cubic CaHF (calcium hydride fluoride) [F-43m]
functional: SevenNet-l3i5 (machine-learned potential)
enthalpy of mixing ΔH_mix from the Fm-3m end members CaF2 and CaH2: 33.71 meV atom⁻¹